{"formula": "Al4Se3S", "sg": "Cm, no. 8", "case": "on the lattice of Ga4Se3S", "xc": "HSE06@PBE", "calculated E_g [eV]": 1.76}
{"formula": "Co2Ca2SrO6", "sg": "I4/mmm, no. 139", "xc": "PBE+U", "volume per atom [Å3/atom]": 13.2}
{"formula": "Mo2Ru3Co", "sg": "Cm", "xc": "SevenNet-l3i5 (machine-learned potential)", "formation enthalpy [eV/atom]": 0.02}
{"formula": "ReMoV2SeS7", "case": "free-standing 2D crystal", "xc": "PBE", "calculated E_g [eV]": 0.31}